Simulation summary

Formula, Case, Method, Remark, Result
"interstitial hydrogen near the SiO2-on-Si0.75Ge0.25(110) interface, Si0.75Ge0.25 strained to Si", "0.6 Å into the Si0.75Ge0.25 from interface 2, bonded to 2 Si at charge +1, bonded to 1 Si at charge -1", DFT-r2SCAN, one site in one model; the same calculation in HSE06 missed its lab check, thermodynamic charge-state transition energy (+1/-1) from the valence band top of Si0.75Ge0.25 0.20 eV
Si vacancy near the interface of HfO2/SiO2 on Si0.75Ge0.25(001) strained to Si, "7.3 Å into the Si0.75Ge0.25 from interface 1, the upper (001) face of Si0.75Ge0.25 against SiO2, at a site bonded to 2 Ge + 2 Si", DFT-HSE06, one site in one model; one charge is only metastable; not converged with the cell's size; a charge may be bound only by the small cell; an unsure charge correction; this method missed its lab check, "thermodynamic charge-state transition energy (-2/-4) from the valence band top of Si0.75Ge0.25 -0.50 eV; CTL (-2/-4) depth below the Si0.75Ge0.25 CBM 1.42 eV; ε(-2/-4) − E_VBM, a-SiO2 3.74 eV; EC − Et (-2/-4, a-SiO2) 3.73 eV; ε(-2/-4) − E_VBM, a-HfO2 2.98 eV; EC − Et (-2/-4, a-HfO2) 2.58 eV"
a Si vacancy near the interface of pseudomorphic Si0.75Ge0.25 on Si(001), "3.4 Å into the Si from interface 1, at a site bonded to 4 Si", DFT-r2SCAN, one site in one model; the same calculation in HSE06 missed its lab check, thermodynamic charge-state transition energy (-1/-2) from the valence band top of Si0.75Ge0.25 0.40 eV